DFT results

Mg2Zn4SeTe5 [P3m1], neutral Te monovacancy (site 4 of 5), 36-atom supercell, referenced to the pure elements by hybrid DFT (HSE06) (remark: doubtful: it includes the strain energy of another functional's geometry) → formation enthalpy 3.41 eV
Zr2Ti5NiSi8 [Pm], neutral Si vacancy (site 1 of 8), 32-atom cell, from the pure elements by hybrid DFT (HSE06) (remark: doubtful: it includes the strain energy of another functional's geometry) → formation enthalpy 1.80 eV
CaLaPt4 [F-43m], neutral Pt monovacancy, 24-atom supercell, referenced to the pure elements by DFT (LDA) (remark: doubtful: it includes the strain energy of another functional's geometry) → formation enthalpy 2.82 eV
La2ScPt3Si4 [P-4m2], neutral antisite Sc on the Pt sublattice (4-fold site), 30-atom supercell, referenced to the pure elements by PET-OMat-S (machine-learned potential) → formation enthalpy 1.98 eV
Sc2In2GaN5 [R-3m], neutral antisite In on the Sc sublattice, 30-atom supercell, referenced to the pure elements by DFT (r2SCAN) → formation enthalpy 4.69 eV
Ti2CN [P-1], neutral antisite N on the C sublattice (site 1 of 2), 24-atom supercell, referenced to the pure elements by DFT (r2SCAN) → formation enthalpy -1.75 eV
Zr2TiIn [P4/mmm], neutral Ti monovacancy, 32-atom supercell, referenced to the pure elements by r2SCAN+SOC (remark: doubtful: it includes the strain energy of another functional's geometry) → formation enthalpy 1.56 eV
Rb2TeBr4I2 [I4/m], neutral I monovacancy, 36-atom supercell, referenced to the pure elements by hybrid DFT (HSE06) (remark: doubtful: it includes the strain energy of another functional's geometry) → formation enthalpy 1.06 eV
Ca3Mg2Au3 [P-31m], neutral Ca monovacancy, 48-atom supercell, referenced to the pure elements by PET-OMAD-S (machine-learned potential) → formation enthalpy 2.02 eV
VMo5Ge2 [P-4m2], neutral antisite vanadium on the Mo sublattice (next to 4 Ge, 8 Mo and 2 V), 32-atom supercell, referenced to the pure elements by DFT (LDA) (remark: doubtful: it includes the strain energy of another functional's geometry) → formation enthalpy -0.47 eV
Ge3Si [P21/m], neutral Ge monovacancy (site 1 of 3), biaxial ε_∥ = +2% in (001) ∥ {10-10}_hex of the parent lattice, cell size 32 atoms, Ge-rich chemical potentials by DFT (r2SCAN) (remark: doubtful: it includes the strain energy of another functional's geometry) → formation enthalpy 3.07 eV
LaAu7Zn5 [C2], neutral interstitial O atom, 26-atom supercell, referenced to the pure elements by N12 (remark: doubtful: it includes the strain energy of another functional's geometry) → formation enthalpy -1.54 eV
Nb2TiC3 [C2/m], neutral C vacancy (site 1 of 2), 36-atom cell, from the pure elements by PET-OMat-S (machine-learned potential) → formation enthalpy 0.09 eV
Ir3PtNi4Si8 [Pm], neutral Ir monovacancy (next to 4 Ir and 6 Si), 32-atom supercell, referenced to the pure elements by DFT (r2SCAN) → formation enthalpy 1.94 eV
In4AlP2As3 [Imm2], neutral P monovacancy (next to 4 In), 30-atom supercell, referenced to the pure elements by DFT (r2SCAN) → formation enthalpy 2.96 eV
Na2ZnO2 [P21/c], neutral interstitial O, 40-atom supercell, referenced to the pure elements by DFT (LDA) (remark: doubtful: it includes the strain energy of another functional's geometry) → formation enthalpy -0.11 eV
Ba3ScNb2O9 [P-3m1], neutral Ba monovacancy (site 2 of 2), 45-atom supercell, referenced to the pure elements by MS-PBEl (remark: doubtful: it includes the strain energy of another functional's geometry) → formation enthalpy 2.35 eV
Ti2WGe2 [P4/mbm], neutral Ti monovacancy, 30-atom supercell, referenced to the pure elements by hybrid DFT (HSE06) (remark: doubtful: it includes the strain energy of another functional's geometry) → formation enthalpy 3.11 eV
RhBi4 [C2/m], neutral Rh monovacancy, 30-atom cell, Rh-rich growth conditions by r2SCAN+rVV10 (remark: doubtful: it includes the strain energy of another functional's geometry) → formation enthalpy 1.15 eV
Y2IrPd3Ga4 [P-4m2], neutral Ga monovacancy (site 3 of 3), 30-atom supercell, referenced to the pure elements by DFT (r2SCAN) → formation enthalpy 1.98 eV
PtAl8 [I4/mmm], neutral interstitial He atom, 27-atom cell, Al-rich growth conditions by PET-OMAD-S (machine-learned potential) → formation enthalpy 3.80 eV
LaPtBi [P63mc], neutral Pt monovacancy, 54-atom supercell, referenced to the pure elements by MACE-MPA-0 (machine-learned potential) → formation enthalpy 1.16 eV
CaScAu4Al2 [R-3m], neutral antisite Sc on the Ca sublattice, 32-atom supercell, referenced to the pure elements by DFT (LDA) (remark: doubtful: it includes the strain energy of another functional's geometry) → formation enthalpy 0.35 eV
Ti3Mo2Pt [P4/mmm], neutral interstitial H atom, 24-atom supercell, referenced to the pure elements by r2SCAN+D3(BJ)-ATM → formation enthalpy -0.39 eV